amorphous organosilicate dielectric (SiCOH) averaging 0.33 methyl groups per silicon atom (simulated as Si30C10O55H30), reaction Si-CH3 + CH3OH → Si-OCH3 + CH4 of one molecule with one Si-CH3 bond, representative Si–C bond (1.83 Å), attacked Si bonded to O at 1.61, 1.62 and 1.64 Å and to C at 1.83 Å, leaving C with 3 H and 1 Si at 110°, 111° and 112° to the bond by PBE0-D3(BJ) on r2SCAN+rVV10 geometries (remark: the same calculation in r2SCAN+rVV10 missed its lab check on reaction energies; the glass is a bond-switching model) → reaction energy ΔE (from the isolated molecule and bare glass, byproduct released as gas, negative if favorable) -1.15 eV
the reaction SiH2I2* → SiH2I* + I* on Si-terminated IrSi(011) (axes b < a < c) precovered with 7.6 Si per nm², 1.57 nm² cell by optB88-vdW//rev-vdW-DF2 (remark: not checked against measurements; the surface itself rearranges) → energy of reaction with all species adsorbed separately -1.11 eV
reaction AlH(CH3)2* → Al(CH3)2* + H* on Al-terminated θ-CuAl2(001) precovered with 2.2 hfac per nm², 1.83 nm² cell, hfac: hexafluoroacetylacetonate by optB88-vdW//rev-vdW-DF2 (remark: this method puts whole depositions too far uphill; the layer rearranges into a lower form than its reference; the layer has a lower arrangement that the search missed; the search may have missed a lower arrangement of the layer) → energy of reaction with all species adsorbed separately 0.28 eV
CH3O* → HCHO* + H* on the Si-terminated Mo5Si3(110) surface by rev-vdW-DF2 (remark: not checked against measurements) → energy of reaction with all species adsorbed separately -0.02 eV